Calculated properties

Calculations on gaseous RhCl2Br (name: bromodichlororhodium) with r²SCAN-D4//ωB97X-D3(BJ) (remark: not checked against measurements; a ground state's spin is unsure) yield an IE_v of 9.42 eV, an adiabatic ionization potential of 9.14 eV, an EA_v of 2.87 eV and an adiabatic electron affinity of 3.94 eV.

With r²SCAN-D4//ωB97X-D3(BJ), we obtain for gaseous TaO (name: tantalum monoxide) (remark: not checked against measurements) an IE_v of 7.79 eV and an adiabatic ionization potential of 7.77 eV.